First-principles data

crystal & system & functional & remark & result \\
\hline
an isolated pair of neutral Sr and Cs atoms & lowest electronic state found, positive if the Cs end is positive & scalar-relativistic r2SCAN & - & dipole moment function μ(R) at R = 0.8 Å 0.64 D; dipole moment function μ(R) at R = 0.9 Å 1.22 D; dipole moment function μ(R) at R = 1 Å 1.90 D; dipole moment function μ(R) at R = 1.1 Å 1.93 D; dipole moment function μ(R) at R = 1.2 Å 1.10 D; dipole moment function μ(R) at R = 1.3 Å 0.50 D \\
Cu at the symmetric Σ9 (221)[1-10] tilt GB in Al (fcc) & 1.04 solute atoms per nm² & PBEsol & the same calculation in r2SCAN missed its lab check & lowest segregation energy E_seg,min with respect to the most stable solute site in bulk Al (negative if bound) -0.40 eV \\
nitrided SiO2/Si(001) & N atom (bonded to 3 Si at 1.75 to 1.78 Å; 3.4 Å from the defect's centre; 2.1 Å into the amorphous SiO2 from the interface) at a Si dangling bond (backed by three Si, a centre of the Pb family) (charge 0; spin moment 1 μB; 1.0 Å into the Si from the interface) in a stack & HSE06 ΔSCF & atoms' shifts narrowly missed their lab check; one small model of the interface; the mean of any spin-split line & N 1s core-electron binding energy (CEBE) from the Si VBM, anchored to one measured line 397.78 eV \\
otherwise H-covered Si(001)-2×1 & reaction Br* + H* → HBr(g) (recombinative desorption) at neighbouring atoms of two dimers in one row (Si-Br and Ge-H), 2.36 nm² cell & HSE06-D3(BJ)//r2SCAN+rVV10 & not checked against measurements & reaction energy including product desorption 3.00 eV \\
the gas-phase ligand exchange RhCl(CO)2 + SiH2I2 → RhI(CO)2 + SiH2ClI & - & PW6B95-D3(BJ)//ωB97X-D3(BJ) & not checked against measurements; the saddle lies below the separated products & 298 K activation enthalpy for the singlet channel measured from the separated-reactant asymptote -66.6 kJ mol⁻¹ \\
shorted ferroelectric capacitor with P4mm PbTiO3(001) meeting the terminal Ir plane of IrAl(001) at both interfaces & 16 cation planes thick, ending in TiO2 below and PbO above, CsCl-type IrAl strained to fit the film, abrupt single-domain model, polarized toward the top interface, planes counted from the interface that the polarization points away from & r2SCAN+rVV10 & not checked against measurements; the electrode is strained by up to 8.3% & average cation Bader charge in cation layer 13 2.28 e; average cation Bader charge in cation layer 14 1.43 e; average cation Bader charge in cation layer 15 2.28 e; average cation Bader charge in cation layer 16 1.11 e \\
rearranged OH-terminated amorphous Al2O3 with 1.8 OH/nm² replaced by F & 1.11 nm² cell & r2SCAN+rVV10 & one patch of a glass that a learned potential made & change in vacuum level on surface modification, aligned to the potential in the slab interior 0.51 eV \\
Cl-transfer step from adsorbed CH3Cl to the Ru(0001) surface, CH3Cl* → CH3* + Cl* & - & optB88-vdW//rev-vdW-DF2 & not checked against measurements & reaction energy for separately adsorbed reactants and products -1.80 eV \\
4H-silicon carbide & F_C, 4H polytype, hexagonal (h) C site, charge +1, F relaxed off the site, no free-carrier scattering, 1e20 defects/cm³, 300 K, relaxation-time approximation & r2SCAN + T-matrix and Boltzmann transport & this method missed its lab check on dopants that give free carriers; the defect's scattering is probably a little low & cut-off frequency below which phonon modes account for 50% of the lattice heat conduction 2.4 THz; Λph at 50% cumulative κph 2100 nm \\
gaseous Ge(OH)(dmap) & name: (1-dimethylamino-2-propoxo)(hydroxo)germanium & PBE0-D3(BJ)//ωB97X-D3(BJ) & not checked against measurements & IE_v 8.07 eV; ionization energy (adiabatic) 7.44 eV \\
appearance of Cl⁺ from gaseous IrH2Cl2 under electron impact (co-products: IrH2Cl + 2 e⁻) & - & r2SCAN-D4//ωB97X-D3(BJ) & not checked against measurements & reaction threshold energy from thermochemistry at 0 K 16.71 eV \\
reduced-density amorphous InGaZnO4 (ρ = 5.24 g cm⁻³) & Zn atom (neighbours O at 1.80, 1.89 and 2.10 Å; nearest metal Ga at 2.63 Å; 2.49 Å from the defect) at an O vacancy (charge +2; the missing O was bonded to 2 Ga and 2 Zn; nearest metals Zn at 1.8 Å, Zn at 2.5 Å, Ga at 2.5 Å, Ga at 2.6 Å and Zn at 3.5 Å) & r²SCAN & such values missed their lab check; a learned potential made the glass; includes a lasting rearrangement of the glass; the sign means little, as η is near 1 & electric quadrupole interaction constant C_Q(⁶⁷Zn) -48.3 MHz; electric-field-gradient (EFG) asymmetry η 0.90 \\